DFT results

DFT-r2SCAN run on Hf4ZrN4 [I4/m], (0 0 1)-oriented surface (remark: on (001), O next to Hf, H to Hf and Zr) finished: E_ads(dissociated H2O, adjacent fragments, r2SCAN) = -2.53 eV
DFT-r2SCAN run on HfNb6Mo2 [C2/m], (0 1 0)-oriented surface (remark: on (010), O next to Hf and Nb, H to Mo and Nb) finished: E_ads(dissociated H2O, adjacent fragments, r2SCAN) = -2.76 eV
DFT-r2SCAN run on Ta2NbRu [Fm-3m], (1 1 0)-oriented surface (remark: on (110), next to Nb and Ta) finished: E_ads(dissociated H2O, adjacent fragments, r2SCAN) = -2.68 eV
DFT-r2SCAN run on Ag8CdAl2 [C2/m], (5 1 -1)-oriented surface (remark: on (51−1), O next to Al, H to Ag and Al) finished: E_ads(dissociated H2O, adjacent fragments, r2SCAN) = -0.56 eV
DFT-r2SCAN run on Al3SeS3 [I-43m], (1 0 0)-oriented surface (remark: on (100), O next to Al, H to S) finished: E_ads(dissociated H2O, adjacent fragments, r2SCAN) = 0.09 eV
DFT-r2SCAN run on RuBe3 [I4/mmm], (1 1 2)-oriented surface (remark: on (112), O next to Be, H to Be and Ru) finished: E_ads(dissociated H2O, adjacent fragments, r2SCAN) = -2.11 eV
DFT-r2SCAN run on Cu3Ga [P63/mmc], (10-10)-oriented surface (remark: on (10−10), O next to Cu and Ga, H to Cu) finished: E_ads(dissociated H2O, adjacent fragments, r2SCAN) = -0.42 eV
DFT-r2SCAN run on Zr2SnN [P63/mmc], (10-10)-oriented surface (remark: on (10−10), O next to Zr, H to N) finished: E_ads(dissociated H2O, adjacent fragments, r2SCAN) = -0.63 eV
DFT-r2SCAN run on Mn3Co3Ga2 [R3m], (11-20)-oriented surface (remark: on (11−20), O next to Mn, H to Co and Mn) finished: E_ads(dissociated H2O, adjacent fragments, r2SCAN) = -1.48 eV
DFT-r2SCAN run on CuAu-type NiPt, (1 0 1)-oriented surface (remark: on (101), O next to Ni and Pt, H to Pt) finished: E_ads(dissociated H2O, adjacent fragments, r2SCAN) = -0.41 eV
DFT-r2SCAN run on Ru4Al3B2 [P4/mmm], (100) surface (remark: on (100), O next to Al and Ru, H to Ru) finished: E_ads(dissociated H2O, adjacent fragments, r2SCAN) = -1.51 eV
DFT-r2SCAN run on FeNi4Pt4 [I4/mmm], (301) surface (remark: on (301), O next to Fe and Ni, H to Ni and Pt) finished: E_ads(dissociated H2O, adjacent fragments, r2SCAN) = -1.12 eV
DFT-r2SCAN run on La3Bi2Te [Immm], (010) surface (remark: on (010), next to La) finished: E_ads(dissociated H2O, adjacent fragments, r2SCAN) = -0.96 eV
DFT-r2SCAN run on Ni3Pd4 [C2/m], (1 1 2)-oriented surface (remark: on (112), next to Ni and Pd) finished: E_ads(dissociated H2O, adjacent fragments, r2SCAN) = -0.77 eV
DFT-r2SCAN run on Sr2NiRh3 [R-3m], (01-12) surface (remark: on (01−12), O next to Sr, H to Rh) finished: E_ads(dissociated H2O, adjacent fragments, r2SCAN) = -2.62 eV
DFT-r2SCAN run on Ti3MoNi [Cmcm], (0 1 0)-oriented surface (remark: on (010), next to Ti) finished: E_ads(dissociated H2O, adjacent fragments, r2SCAN) = -3.21 eV
DFT-r2SCAN run on Ta4Ru [R-3m], (11-20)-oriented surface (remark: on (11−20), next to Ta) finished: E_ads(dissociated H2O, adjacent fragments, r2SCAN) = -2.73 eV
DFT-r2SCAN run on Mn4Co3 [R-3], (14-50)-oriented surface (remark: on (14−50), O next to Mn, H to Co and Mn) finished: E_ads(dissociated H2O, adjacent fragments, r2SCAN) = -1.97 eV
DFT-r2SCAN run on Sc2Co3Ru [P63/mmc], (10-10) surface (remark: on (10−10), next to Co and Sc) finished: E_ads(dissociated H2O, adjacent fragments, r2SCAN) = -3.10 eV
DFT-r2SCAN run on ZrGa2-type TiAl2, (1 3 1)-oriented surface (remark: on (131), O next to Al and Ti, H to Ti) finished: E_ads(dissociated H2O, adjacent fragments, r2SCAN) = -2.30 eV
DFT-r2SCAN run on HfZrIr [Fmmm], (311) surface (remark: on (311), O next to Hf and Zr, H to Hf and Ir) finished: E_ads(dissociated H2O, adjacent fragments, r2SCAN) = -3.36 eV
DFT-r2SCAN run on Nb7B4C4 [Immm], (0 0 1)-oriented surface (remark: on (001), O next to Nb, H to C) finished: E_ads(dissociated H2O, adjacent fragments, r2SCAN) = -0.25 eV
DFT-r2SCAN run on Li3Cu13 [Amm2], (1 1 1)-oriented surface (remark: on the LiCu3 side of (111), next to Cu and Li) finished: E_ads(dissociated H2O, adjacent fragments, r2SCAN) = -1.75 eV
DFT-r2SCAN run on HfZr4TiSi4 [P4/m], (1 2 1)-oriented surface (remark: on (121), O next to Hf and Zr, H to Ti and Zr) finished: E_ads(dissociated H2O, adjacent fragments, r2SCAN) = -3.56 eV
DFT-r2SCAN run on antiperovskite Sc3InN [Pm-3m], (100) surface (remark: on the Sc2N side of (100), next to Sc) finished: E_ads(dissociated H2O, adjacent fragments, r2SCAN) = -3.08 eV
DFT-r2SCAN run on MgTi5Ga3 [P63/mcm], (10-10) surface (remark: on the Ti2Ga side of (10−10), O next to Ti, H to Ga and Ti) finished: E_ads(dissociated H2O, adjacent fragments, r2SCAN) = -2.59 eV
DFT-r2SCAN run on Cr2AlC MAX phase, (10-10)-oriented surface (remark: on (10−10), O next to Al and Cr, H to Cr) finished: E_ads(dissociated H2O, adjacent fragments, r2SCAN) = -1.78 eV
DFT-r2SCAN run on Hf5Sn3B [P63/mcm], (10-10)-oriented surface (remark: on (10−10), O next to Hf, H to Sn) finished: E_ads(dissociated H2O, adjacent fragments, r2SCAN) = -1.55 eV
DFT-r2SCAN run on Pt4Cu3Ge [I4/mmm], (1 1 4)-oriented surface (remark: on (114), next to Cu and Pt) finished: E_ads(dissociated H2O, adjacent fragments, r2SCAN) = -0.59 eV
DFT-r2SCAN run on LuZrN2 [R-3m], (10-14) surface (remark: on (10−14), O next to Lu, H to N) finished: E_ads(dissociated H2O, adjacent fragments, r2SCAN) = -1.12 eV
DFT-r2SCAN run on TiWNi6 [Pmm2], (0 1 0)-oriented surface (remark: on the TiNi3 side of (010), O next to Ni and Ti, H to Ni) finished: E_ads(dissociated H2O, adjacent fragments, r2SCAN) = -2.17 eV
DFT-r2SCAN run on full-Heusler Ru2VGe, (1 1 0)-oriented surface (remark: on (110), next to Ru and V) finished: E_ads(dissociated H2O, adjacent fragments, r2SCAN) = -1.81 eV